Crystal  Symmetry  Case  Functional  Remark  Result
a-InGaZnO (In:Ga:Zn = 2:2:1)  -  In atom (with a share of the trapped electrons; neighbours O at 2.15, 2.17 and 2.36 Å; nearest metal Ga at 2.69 Å; 3.96 Å from the defect) at interstitial H (charge -1; as a hydroxyl; nearest metals Zn at 2.5 Å, Ga at 2.5 Å, In at 2.7 Å, Ga at 2.8 Å and Ga at 2.8 Å)  LAK on r²SCAN geometries  such values missed their lab check, which had only other elements; a learned potential made the glass; metals trap two of the electrons, and in HSE06 such forms are almost never as stable as charge +1; the sign means little, as η is near 1  QCC C_Q for In-115 370 MHz; asymmetry parameter η of the electric field gradient tensor 0.94
aqueous conversion of [Co(C2H7NO)2(H2O)2]²⁺ (octahedral, quartet, ligand bound by 2 alcohol OH and 2 amine N, protonated at coordinated alcohol O ×2) to [Co(C2H7NO)2(H2O)4]²⁺ (octahedral, quartet, ligand bound by 2 amine N, protonated at alcohol O ×2)  -  balanced by liquid water; ligand, in any protonation state: ethanolamine  r²SCAN-D4/SMD//B3LYP-D4 with no outer waters  not checked against measurements  ΔG⦵ at 25 °C 39.3 kJ/mol
ZrO2  Pca21  W on Zr's site  r²SCAN with HSE06 band edges  such peaks were too low in GaN  emission peak energy for radiative hole capture in charge state +1 2.29 eV
As in place of one N atom in the top plane of the N-terminated ε-TaN(10-11) surface  -  As moves off-site on relaxation  RPBE on rescaled rev-vdW-DF2 geometries  the same calculation in rev-vdW-DF2 missed its lab check on pure metals; metastable, as the impurity lies lower away from the site  substitution energy (As taken from gaseous AsH3 minus 3/2 H2, N returned to gaseous NH3 minus 3/2 H2) -0.47 eV; E_seg (vs. equivalent site 4.8 Å deep, negative when this site is preferred) -4.85 eV
gas-phase dissociative ionization e⁻ + AlH2(NHMe) → AlH(NHMe)⁺ + H + 2 e⁻  -  -  CCSD(T)//ωB97X-D3(BJ)  not checked against measurements  0 K thermochemical limit for the reaction 10.40 eV
gas-phase dissociation nPrSH → C2H5 + CH2SH  -  parent molecule: 1-propanethiol  PBE0-D3(BJ)//ωB97X-D3(BJ)  not checked against measurements  BDE(0 K) 3.36 eV
gas-phase reaction Mo(iPr-amd)3 → Mo(iPr-amd)2 + iPr-amd  -  iPr-amd: N,N'-diisopropylacetamidinato  ωB97M(2)//PBE0-D3(BJ)  not checked against measurements  reaction enthalpy for bond cleavage at 298 K 394.6 kJ/mol
gaseous AsMe2  -  name: dimethylarsenic  binary-encounter-Bethe (BEB) theory on Hartree-Fock orbitals with an ωB97M-V threshold  not checked against measurements  Maxwell-averaged electron ionisation rate coefficient ⟨σv⟩ at T_e = 2 eV 5.7e-16 m³/s; Maxwell-averaged electron ionisation rate coefficient ⟨σv⟩ at T_e = 3 eV 3.5e-15 m³/s; Maxwell-averaged electron ionisation rate coefficient ⟨σv⟩ at T_e = 5 eV 1.8e-14 m³/s; Maxwell-averaged electron ionisation rate coefficient ⟨σv⟩ at T_e = 10 eV 8.1e-14 m³/s
the reaction cyclo[CH(SiCl3)CHCHCHCH]* → (Cp)* + SiCl3* on Si-terminated NiSi2(111)  -  -  r²SCAN+rVV10//rev-vdW-DF2  not checked against measurements  ΔE_rxn (species adsorbed separately) -0.07 eV
bare C54-TiSi2(001)  -  surface Si atom (bonded to 2 Si and 3 Ti, and to F of the adsorbate; level with the adsorbate-free surface's top heavy atom; one of 2 alike) beside reacted octafluorocyclobutane (split into F (on Ti), C4F5 (on Ti) and 2 × F (on Si and Ti)), coverage 0.64 per nm²  RPBE ΔSCF on r²SCAN+rVV10 geometries  its lab check passed, but had no case like this; the thin slab distorts; the surface is metastable, as it has a lower form; other products may be lower  Si 2p3/2 XPS peak position on a Fermi-referenced binding-energy scale calibrated with one measured line 100.05 eV; binding energy offset of the silicon 2p3/2 photoemission peak from the substrate's own peak 0.97 eV
α-Al2O3  R-3c, no. 167  Ta_Al defect, energetically preferred configuration in each charge state  r²SCAN  the supercell may bias an open shell's anisotropy; not checked against measurements  lowest principal elastic dipole moment at charge 0 (positive sign: defect expands the lattice) 15.2 eV; middle principal value of the elastic dipole tensor P_ij at q = 0 (positive = expands the crystal) 18.1 eV; largest principal value of the elastic dipole tensor in charge state 0 (positive for lattice expansion) 18.1 eV
CH3C(CH3)N(ads) on hex. MoSi2(10-11) (Si-term.)  -  -  rev-vdW-DF2  this method missed its lab check  formation energy w.r.t. CH4(g) + NH3(g) + H2(g) 1.49 eV